With HSE06 on r2SCAN geometries, we obtain for an O atom (bonded to 1 In and 2 Ga; 2.82 Å from the defect) at interstitial H (charge -1; as H on metal; nearest metals Ga at 1.6 Å, In at 1.9 Å, Ga at 2.9 Å, In at 3.3 Å and Ga at 3.4 Å) in amorphous In-Ga-Zn oxide (In:Ga:Zn = 2:3:1) (remark: such values missed their lab check; a learned potential made the glass; usually not the lowest form at this charge; includes a lasting rearrangement of the glass) a ¹⁷O quadrupolar coupling constant C_Q of 4.61 MHz.
Calculations on an O atom (bonded to 3 In and 1 Zn; 2.80 Å from the defect) at an O vacancy holding two H (charge 0; as two H on metals; the missing O was bonded to 2 In and 1 Ga; nearest metals In at 1.8 Å, In at 2.1 Å, Ga at 2.9 Å, In at 3.2 Å and In at 3.5 Å) in amorphous multicomponent oxide with In, Ga and Zn cations in a mole ratio of 10:1:1 with HSE06 on r2SCAN geometries (remark: such values missed their lab check; a learned potential made the glass) yield a ¹⁷O quadrupolar coupling constant C_Q of 3.91 MHz.
With DFT-r2SCAN, we obtain for an O atom (bonded to 3 Ga; 3.12 Å from the defect) at an O vacancy with one H 2.8 Å away (charge -1; as H on metal; the missing O was bonded to 2 Ga and 1 Zn; the metals nearest to the vacant site are Ga at 1.5 Å, Ga at 1.5 Å, Zn at 2.6 Å, Ga at 3.5 Å and Zn at 3.5 Å) in amorphous Ga-Zn-O with Ga:Zn = 2:1 (remark: such values missed their lab check; a learned potential made the glass; metals trap two of the electrons) a ¹⁷O quadrupolar coupling constant C_Q of 6.09 MHz and an EFG tensor asymmetry of 0.34.
Calculations on an O atom (bonded to 2 In and 1 Ga; 3.08 Å from the defect) at interstitial H (charge -1; as H on metal; nearest metals Ga at 1.7 Å, In at 2.2 Å, In at 2.8 Å, Ga at 2.9 Å and Ga at 3.1 Å) in amorphous In-Ga-O with In:Ga = 2:1 with DFT-r2SCAN (remark: such values missed their lab check; a learned potential made the glass; the structure isn't a minimum in HSE06; usually not the lowest form at this charge) yield a ¹⁷O quadrupolar coupling constant C_Q of 2.58 MHz and an EFG tensor asymmetry of 0.15.
Calculations on an O atom (bonded to 1 In, 1 Ga and 2 Zn; 2.64 Å from the defect) at an O vacancy with one H 3.6 Å away (charge -1; as H on metal; the missing O was bonded to 2 In and 1 Zn; the metals nearest to the vacant site are Zn at 1.4 Å, Ga at 1.5 Å, In at 2.4 Å, Zn at 2.9 Å and Zn at 3.5 Å) in melt-quenched amorphous InGaZnO4 (quench rate 3 K/ps) with HSE06 on r2SCAN geometries (remark: such values missed their lab check; a learned potential made the glass; metals trap two of the electrons, and in HSE06 such forms are almost never as stable as charge +1) yield a ¹⁷O quadrupolar coupling constant C_Q of 2.52 MHz.
Calculations on an O atom (bonded to 3 Ga and 1 Zn; to 2 Ga and 1 Zn without the defect; 2.30 Å from the defect) at an O vacancy holding one H (charge -1; as H on metal; the missing O was bonded to 1 In and 2 Ga; nearest metals In at 1.8 Å, Ga at 1.8 Å, Ga at 2.4 Å, Ga at 3.2 Å and Ga at 3.3 Å) in amorphous multicomponent oxide with In, Ga and Zn cations in a mole ratio of 1:4:1 with DFT-r2SCAN (remark: such values missed their lab check; a learned potential made the glass; metals trap two of the electrons, and in HSE06 such forms are almost never as stable as charge +1) yield a ¹⁷O quadrupolar coupling constant C_Q of -3.08 MHz and an EFG tensor asymmetry of 0.36.
Calculations on an O atom (bonded to 1 In and 2 Ga; 3.42 Å from the defect) at interstitial H (charge +1; as a hydroxyl; nearest metals Ga at 2.4 Å, Ga at 2.5 Å, Ga at 2.7 Å, Ga at 2.7 Å and In at 3.5 Å) in amorphous In-Ga-O with In:Ga = 1:5 with HSE06 on r2SCAN geometries (remark: such values missed their lab check; a learned potential made the glass; includes a lasting rearrangement of the glass) yield a ¹⁷O quadrupolar coupling constant C_Q of 5.10 MHz.
With DFT-r2SCAN, we obtain for an O atom (bonded to 3 In and 1 Zn; 3.68 Å from the defect) at interstitial H (charge -1; as a hydroxyl; nearest metals In at 2.6 Å, In at 2.8 Å, In at 2.8 Å, In at 2.8 Å and In at 2.8 Å) in amorphous In-Zn-O with In:Zn = 5:1 (remark: such values missed their lab check; a learned potential made the glass; it may ionize in a larger cell; metals trap two of the electrons, and in HSE06 such forms are almost never as stable as charge +1; includes a lasting rearrangement of the glass) a ¹⁷O quadrupolar coupling constant C_Q of -2.40 MHz and an EFG tensor asymmetry of 0.88.